Meep, on r²SCAN with the gap of HSE06 run on LaInSn3Se5 (space group #160) finished: wire-grid extinction ratio at 365 nm = 39.2 dB, wire-grid transmittance at 365 nm = 64 %
Meep, on r²SCAN run on PaOs3B (space group #221), gap: HSE06, wavelength: 365, period: 100, width: 30, height: 150 finished: wire-grid extinction ratio at 365 nm = 51.9 dB, wire-grid transmittance at 365 nm = 56 %
Meep, on r²SCAN+U run on FePdO2 (space group #166) finished: wire-grid extinction ratio at 365 nm = 15.7 dB, wire-grid transmittance at 365 nm = 67 %
Meep, on r²SCAN+U with the gap of HSE06 run on FeRh15O24 (space group Pc) finished: wire-grid extinction ratio at 365 nm = 41.0 dB, wire-grid transmittance at 365 nm = 58 %
Meep, on r²SCAN run on Ta2W3Si10 (space group C2/m) finished: wire-grid extinction ratio at 365 nm = 54.6 dB, wire-grid transmittance at 365 nm = 56 %
Meep, on r²SCAN run on Re4Os2Ir (space group #11) finished: wire-grid extinction ratio at 365 nm = 46.4 dB
an index that was given by hand run on half-Heusler NbIrSn, gap: HSE06, wavelength: 365, period: 100, width: 30, height: 150 (remark: a lower bound, with an index that was given by hand) finished: wire-grid extinction ratio at 365 nm = 67.6 dB
Meep, on r²SCAN run on InGa3BiSb3 (space group #160) finished: wire-grid extinction ratio at 365 nm = 57.9 dB, wire-grid transmittance at 365 nm = 58 %